Calculated properties

perovskite CaTiO3:Y,Al (2 Y_Ca + 2 Al_Ti per 8 f.u.), quasi-random site occupation (one cell), zero-stress geometry; HSE06 on r²SCAN+rVV10 geometries (remark: not checked against measurements; the perovskite cell's tilts and polarity may come from its cation order); ΔE vs. 0.75 CaTiO3 (perovskite) + 0.25 YAlO3 (perovskite): 44.0 meV per formula unit